Calculations on a freestanding [111]-oriented nanowire, 1.47 nm in diameter, of CoAl (cobalt aluminide) (Pm-3m, #221) (74 atoms per unit cell, composition Al<sub>37</sub>Co<sub>37</sub>) with r²SCAN on rescaled PBEsol geometries (remark: functionals differ widely on its moments) yield a largest atomic magnetic moment of 1.26 μB, a lowest atomic magnetic moment (negative if opposed to the largest) of -0.30 μB and a net sum of the atomic magnetic moments (per 74-atom cell) of 19.20 μB.